Computed values

N in P-1, +1.5% uniaxial strain along [010], other dimensions held by rev-vdW-DF2 -> mean nearest-neighbour distance 1.111 angstrom, minimum distance from N to its nearest neighbors 1.111 angstrom, maximum first-shell N–neighbour separation r_max 1.111 angstrom
Ti₄Ga₂S in C2/m, in the unit cell of Zr₄Ga₂S by r²SCAN -> mean nearest-neighbour distance 2.522 angstrom, first-shell ⟨d⟩ at the Ti site 2.498 angstrom